Simulation summary

Ni2Zn14Si17P31 [P2] / r2SCANh / volume per atom 18.7 A^3/atom
magnesium tantalate [P321, #150] / NEVPT2 / Ni(II) ³T2 crystal-field band energy 0.74 eV / Ni²⁺ ³A_2 → ³T_1(F) transition energy 1.28 eV / Ni²⁺ ³A_2 → ³T_1(P) transition energy 2.99 eV
1:2 ordered perovskite barium nickel niobate / r²SCAN / G-modulus 84 GPa / Young modulus 212 GPa
Sr₅Nb₂O₁₀ (strontium niobium oxide) [P2₁, #4] / r2SCAN+rVV10 / theoretical E_g (direct) 3.39 eV